Calculated properties

formula & system & functional & remark & core-level Hf 4f7/2 binding energy (from the vacuum level of the adsorbate-free surface, calibrated to one measured line) [eV] \\
\hline
fluorinated monoclinic HfO2(-111), with 18.3 F per nm² & surface Hf atom (bonded to 3 O and 4 F, and to O of the adsorbate; 2.1 Å below the adsorbate-free surface's top heavy atom) beside intact adsorbed CoCp(CO)2, coverage 0.76 per nm² & HSE06 ΔSCF on r2SCAN+rVV10 geometries & its lab check passed, but had no case like this; the surface is metastable, as it has a lower form; its calibration, in a metal, may not carry over; a bond of the surface opens; less sure, as electrons probably drifted into a level that the hole pulls down; less sure for a transition metal in a compound & 24.65 \\